When LiNiRhF6 (P42nm) is calculated with Boltzmann equation in the hybrid HSE06, the HSE06 coherence fraction κC/(κP + κC) at 300 K is 6.13 % and the mean relative phonon linewidth at 300 K (HSE06) is 2.9 %. We ran r2SCAN+rVV10 on the (010) face of In4Se3 (Pnnm) and found that its surface energy γ is 0.38 J/m^2. We ran r2SCAN+rVV10 on antifluorite Rb2O (Fm-3m) and found that its bulk elastic modulus is 30 GPa. When La2GaN3 (C2/c) is calculated with hybrid DFT (HSE06), the calculated lowest direct bandgap is 2.78 eV and the calculated energy gap including spin-orbit interaction is 2.63 eV.